Calculated properties

Within transition-state theory on PBEsol, a P adatom on Rh(111) (remark: the same calculation in r2SCAN+rVV10 missed its lab check on barriers) is found to have a hopping rate per path in the easiest direction at 25 °C of 210000 s⁻¹, a hopping rate per path in the easiest direction at 100 °C of 6.5e+06 s⁻¹, a hopping rate per path in the easiest direction at 250 °C of 3.3e+08 s⁻¹ and a hopping rate per path in the easiest direction at 400 °C of 2.9e+09 s⁻¹. a Cr adatom on Al(111) was studied in transition-state theory on r2SCAN+rVV10 (remark: this method missed its lab check on barriers; only a scale, as the barrier is under 3 kT), where its hopping rate per path in the easiest direction at 25 °C equals 7.4e+11 s⁻¹, its hopping rate per path in the easiest direction at 100 °C equals 9.2e+11 s⁻¹, its hopping rate per path in the easiest direction at 250 °C equals 1.2e+12 s⁻¹ and its hopping rate per path in the easiest direction at 400 °C equals 1.4e+12 s⁻¹.